An O atom (bonded to 2 In and 1 Ga at 1.84 to 2.16 Å) in amorphous InGaZnO4 of low density (5.53 g/cm³) (defect-free, quenched sample 2) was studied in DFT (r2SCAN) (remark: such values missed their lab check; a learned potential made the glass; the sign means little, as η is near 1), where its ¹⁷O quadrupolar coupling constant C_Q equals 4.58 MHz and its electric-field-gradient (EFG) asymmetry η equals 0.93.